Calculated properties

r2SCAN gives CaCuP4O12 (C2/c) (temp. 300 K) a frequency ω at which the normalized cumulative κ_L of 100 nm grains reaches 50% of 51 cm⁻¹ and a frequency ω at which the normalized cumulative κ_L of 100 nm grains reaches 90% of 235 cm⁻¹.

r2SCAN+SOC gives electrons in delta-GaSe (P63mc) a Seebeck coefficient (1e+18 cm⁻³ doping, 900 K) of -685 μV/K, a Seebeck coefficient (1e+19 cm⁻³ doping, 900 K) of -488 μV/K, a Seebeck coefficient (1e+20 cm⁻³ doping, 900 K) of -295 μV/K and a Seebeck coefficient (1e+21 cm⁻³ doping, 900 K) of -128 μV/K.

r2SCAN gives D022 TaNi3 (I4/mmm) (temp. 600 K) (remark: metallic, and in good metals electrons carry most of the heat; by r2SCAN, their part is 76 W/(m K) at 300 K; the lattice part leaves out scattering by electrons, so may be too high) a κ_L along a of 7.4 W/m-K, a b-axis lattice thermal conductivity of 7.4 W/m-K and a LTC along the c-axis of 6.3 W/m-K.

r2SCAN gives tetragonal GeP (I4mm) an a-axis resistivity at 300 K of 4.5 μΩ-cm and a ρ_c(300 K) of 36 μΩ-cm.